Task: estimate the DFT (PBEsol) result for Ti4CuNi7Al4 in P-43m, No. 215.
Answer: ΔEf -0.60 eV per atom

Q: What does r2SCAN+D3(BJ) give for neutral V_Sr (6-fold site) in Sr4Te3 in R-3m, No. 166 (28-atom cell, Sr-rich)?
A: The defect formation enthalpy ΔHf is 3.15 eV.

Task: estimate the HSE06 hybrid DFT result for Pd2Te3 in R-3c.
Answer: density of states within about 0.4 eV of the Fermi energy 0.436 states/eV per atom

Q: What does MACE-MPA-0 (machine-learned potential) give for neutral V_Sb (next to 4 Ga) in Ga5Al2As5Sb2 in Cm, No. 8 (42-atom cell, from the pure elements) (remark: doubtful)?
A: The defect formation enthalpy ΔHf is 1.74 eV.

Q: What does HSE06 hybrid DFT give for SrGeOSe2 (100) in P212121, No. 19 (4.6 Å film)?
A: The calculated smallest direct gap is 3.387 eV.
When bulk SrGeOSe2 (orthorhombic, P212121) is measured, the band gap is 3.16 eV.

Q: What does HSE06 hybrid DFT give for the (110) surface of V2TaNb2C5 in C2/m (11.6 Å film) (remark: doubtful: it includes the strain energy of another functional's geometry)?
A: The surface energy per unit area is 3.19 J m⁻².

Task: estimate the DFT-LDA result for Ni substituting for Si in SiTe in R-3m (1 in 14).
Answer: substitutional energy 0.27 eV

Q: What does DFT-LDA give for Ag2Cu3 in P4/mmm?
A: The density of states within about 0.2 eV of the Fermi energy is 0.300 states/eV per atom.

Q: What does BEEF-vdW give for Hf3ZrO in Pm-3m?
A: The density of states within about 0.4 eV of the Fermi energy is 0.771 states/eV per atom.

Task: estimate the r2SCAN meta-GGA result for Cr2O3 (010) in Immm, No. 71 (7.7 Å film) (remark: not the ground state).
Answer: ionization energy 4.66 eV

Task: estimate the DFT (PBEsol) result for Ba_Ca in Ca2Rh4InGa3 in C222, No. 21 (1 in 6).
Answer: substitutional energy 0.52 eV

Task: estimate the DFT (PBEsol) result for Mg3CdHgSeTe4 in P1.
Answer: calculated band gap Eg 1.28 eV

Q: What does DFT (PBEsol) give for Cd_Al (12-fold site) in IrCuAl2 in Cmme, No. 67 (1 in 24)?
A: The density of states within about 0.4 eV of the Fermi energy is 0.065 states/eV per atom.

Task: estimate the rMS-RPBEl result for Mo substituting for Nb (7-fold site) in Nb5Se4 in I4/m (1 in 15).
Answer: density of states within about 0.4 eV of the Fermi energy 0.564 states/eV per atom

Q: What does EV93 give for Nb_Mo (site 2 of 4) in Mo9Pt2Ag in P2/m, No. 10 (1 in 18)?
A: The density of states within about 0.4 eV of the Fermi energy is 0.830 states/eV per atom.

Q: What does r2SCAN meta-GGA give for a (10-10) slab of Mg2Ir3Sb (about 8 Å thick (on the ordered crystal's own axes), with Cd for the outermost Mg)?
A: The calculated band gap Eg is 0.00 eV.